According to r²SCAN, the (10-11) face of SnCu<sub>2</sub>P<sub>2</sub> (P-3m1) (thickness t = 8.8 Å) has a surface energy of 0.52 J/m2.

According to DFT-LDA, MnKCsCl<sub>4</sub>Br<sub>2</sub> (I-4m2) has a largest spin moment on one atom of 2.781 μB, a magnetocrystalline anisotropy (positive for an easy axis) of -0.063 meV/atom, a magnetocrystalline anisotropy per volume (positive for an easy axis) of -0.360 MJ/m³ and an orbital moment of the most magnetic element of -0.001 μB.

According to r2SCAN+SOC, the (11-20) face of Pt<sub>3</sub>Rh (R-3m) (thickness t = 12.4 Å) has a work function of 5.12 eV.

At the HSE level, the (110) face of PdRh<sub>5</sub> (P4/mmm) (thickness t = 5.7 Å) shows a work function of 4.96 eV.

At the r²SCAN level, the (100) face of Ag<sub>4</sub>Sr (I4/mmm) (thickness t = 8.6 Å) (remark: doubtful) shows a density of states within about 0.2 eV of the Fermi level of 0.400 states/eV per atom.

According to PBEsol+D3(BJ), AlGa<sub>3</sub>N<sub>2</sub>P<sub>2</sub> (P1) has a calculated gap between filled and empty levels of 0.000 eV.

According to GGA-PBEsol, the (110) face of Ag<sub>8</sub>P (I4/mmm) (thickness t = 12.1 Å) has a work function of 4.47 eV.

At the GGA-PBEsol level, a silicon substitutional on aluminum (SiAl) (site 1 of 2) in Al<sub>2</sub>B<sub>4</sub>N<sub>5</sub>As (Cm) (sublattice concentration 1/8) (remark: doubtful: the cell isn't fully relaxed) shows a density of states within about 0.4 eV of the Fermi level of 0.058 states/eV per atom.

At the r2SCAN+rVV10 level, a tungsten substitutional on nickel (WNi) (site 1 of 2) in Ni<sub>4</sub>BaO<sub>8</sub> (R-3m) (doped with 6.25% tungsten) (remark: doubtful: the average over energy may be far from the value at the Fermi level itself, and can even change the other way) shows a density of states within about 0.4 eV of the Fermi level of 0.242 states/eV per atom and a spin polarisation near the Fermi level of 73.01 %.

At the GGA-PBEsol level, a neutral vacancy on the indium sublattice (VIn) (4-fold site) in Sn<sub>4</sub>In<sub>3</sub>AgBa<sub>2</sub> (P-4m2) (30-site supercell, all Δμ = 0 relative to the elemental phases) shows a formation energy of -0.10 eV.

At the DFT-LDA level, the (001) surface of AgBS2 (C2/c) (6.9 Å film) shows an ionization potential of 6.21 eV.

At the r²SCAN level, a boron substitutional on sulfur (BS) in a sheet of CoTeS (sublattice concentration 1/12) (remark: doubtful) shows a work function of 4.56 eV.

According to SevenNet-l3i5+D3(BJ) (machine-learned potential), a neutral vacancy on the tellurium sublattice (VTe) in RbCs<sub>3</sub>Te<sub>2</sub> (P-4m2) (24-site supercell, all Δμ = 0 relative to the elemental phases) has a formation energy of 1.66 eV.

At the GGA-PBEsol level, a neutral Se vacancy in Cd3ZnS2Se2 (Amm2) (32-atom cell) shows a largest shift of a host atom of 1.355 Å.

According to GGA-PBEsol, Al<sub>7</sub>Co<sub>3</sub>MoTa (P1) has a density of states within about 0.4 eV of the Fermi level of 0.720 states/eV per atom.

At the r2SCAN+D3(BJ)-ATM level, a neutral vacancy on the oxygen sublattice (VO) (site 1 of 2) in LaBa<sub>5</sub>O<sub>6</sub> (C2/m) (supercell of 36 atoms) shows a density of states within about 0.4 eV of the Fermi level of 0.270 states/eV per atom.

At the mBEEF level, ZnAu<sub>2</sub>Ni (P4/mmm) (remark: doubtful) shows a density of states within about 0.4 eV of the Fermi level of 0.446 states/eV per atom.

According to r²SCAN, a neutral antimony antisite on the arsenic site (SbAs) (site 4 of 5) in Al<sub>8</sub>PAs<sub>5</sub>Sb<sub>2</sub> (Pm) (supercell of 48 atoms) has a mean outward shift of the defect site's first shell of neighbours of 0.143 Å and a largest shift of a host atom of 0.147 Å.

According to Stillinger-Weber (force field), Zn<sub>3</sub>Hg<sub>2</sub>Se<sub>4</sub>Te (R3m) has an elastic constant C44 of 21.15 GPa, a Poisson's ratio (Hill average) of 0.325, a longitudinal speed of sound in a polycrystal of 3.820 km/s, a transverse speed of sound in a polycrystal of 1.944 km/s and an elastic Debye temperature of 219.1 K.

At the GGA-PBEsol level, a neutral vacancy on the copper sublattice (VCu) in Cu<sub>4</sub>AgTi (F-43m) (supercell of 24 atoms) shows a density of states within about 0.4 eV of the Fermi level of 0.602 states/eV per atom.

At the WC level, Au substituting for Al (site 4 of 4) in Mo3Al8 (C2/m) (1 in 24) (remark: doubtful: it includes the strain energy of another functional's geometry) shows a substitution energy of 1.39 eV.

At the vdW-DF3-opt1 level, Ti<sub>2</sub>Zr<sub>2</sub>C<sub>3</sub>N (R-3m) shows a density of states within about 0.2 eV of the Fermi level of 0.245 states/eV per atom.

At the GGA-PBEsol level, neutral oxygen in an interstitial position (O<sub>i</sub>) in RuCr<sub>3</sub>V<sub>4</sub> (Pmmm) (32-site supercell, all Δμ = 0 relative to the elemental phases) shows a formation energy of -2.47 eV.

At the HSE level, Sn<sub>2</sub>SrRb<sub>2</sub>Se<sub>4</sub> (C2/m) shows a calculated band gap of 1.18 eV.

At the TASK level, a gallium substitutional on cadmium (GaCd) in CdCN<sub>2</sub> (R-3m) (doped with 25% gallium) shows a calculated widest gap near the Fermi level of 1.568 eV and a calculated gap between filled and empty levels of 0.000 eV.

According to HSE, a (111)-oriented slab of MnCs<sub>2</sub>Br<sub>6</sub> (≈12-Å-thick layer, indices in the ordered crystal's lattice basis) has a largest spin moment on one atom of 3.479 μB.

According to MACE-MPA-0 (machine-learned potential), a neutral copper antisite on the germanium site (CuGe) in Cu<sub>3</sub>Ge (P6<sub>3</sub>/mmc) (24-site supercell, μ_Cu at the Cu-rich limit) has a formation energy of -0.04 eV.

According to r2SCAN+SOC, a (0001) film of Pt2Au (about 14 Å thick ({111} on the underlying cubic axes), with Ni for the outermost Pt) has a magnetic moment of 0.30 μB/atom.

According to HSE, a neutral vacancy on the zinc sublattice (VZn) in AlZnFe<sub>2</sub> (P4/mmm) (supercell of 32 atoms) has a density of states within about 0.4 eV of the Fermi level of 0.348 states/eV per atom, a spin polarisation near the Fermi level of -34.58 % and a largest spin moment on one atom of 3.090 μB.

At the DFT-LDA level, Al<sub>2</sub>Sr<sub>3</sub>Si<sub>2</sub> (Immm) shows a density of states within about 0.4 eV of the Fermi level of 0.367 states/eV per atom.

At the PET-MAD-S 1.6 (machine-learned potential) level, Sc<sub>2</sub>Y<sub>3</sub>Sb<sub>3</sub> (P6<sub>3</sub>/mcm) shows a formation energy of -1.07 eV/atom.

According to DFT-LDA, a neutral vacancy on the platinum sublattice (VPt) in PtCoWTi (Pmmm) (supercell of 32 atoms) has a density of states within about 0.4 eV of the Fermi level of 0.995 states/eV per atom.